Computed values

Compound; Case; Method; Remark; Binding energy to a neighbouring Cu vacancy (positive if they attract) [eV]; Barrier to hop into a neighbouring Cu vacancy [eV]
substitutional gold on an copper site in a-Cu50Ta50; avg. over sites; RPBE on r2SCAN geometries; "not checked against measurements; a learned potential made the glass; only 2 sites gave a value; sites were chosen for an easy hop of the host's atom"; 0.11; 0.44
substitutional iridium on an copper site in a-Cu50Zr50; avg. over sites; PBEsol on r2SCAN geometries; "not checked against measurements; a learned potential made the glass; sites were chosen for an easy hop of the host's atom"; 0.17; 1.06